DFT results

Formula; Symmetry; Case; Functional; Result; experiment
rhombohedral BiLiSe2; R-3m; -; PET-OMAD-S (machine-learned potential); bulk modulus 38 GPa; -
galena (PbS); Fm-3m; -; DFT-PBEsol; calculated smallest direct gap 0.197 eV; smallest direct gap 0.41 eV (rocksalt, 300 K)
fcc iridium; Fm-3m; -; DFT (LDA); "Poisson's ratio (Hill average) 0.244; longitudinal speed of sound in a polycrystal 5.673 km/s; transverse speed of sound in a polycrystal 3.301 km/s; elastic Debye temperature 454.1 K"; Poisson's ratio 0.26, longitudinal speed of sound 5.38 km/s (298 K), transverse speed of sound 3.145 km/s (298 K, quasi-isotropic), Debye temperature 425 K (A1)
B2 AlIr; Pm-3m; -1.5% biaxial strain in the (001) plane; PET-OMat-S (machine-learned potential); lowest optical phonon at the zone centre (negative if imaginary) 283.1 cm⁻¹; -